Calculated properties

Task: estimate the r²SCAN result for B2 RhAl (Pm-3m, #221) (at a pressure of 12 GPa).
Answer: theoretical electronic band gap 0.00 eV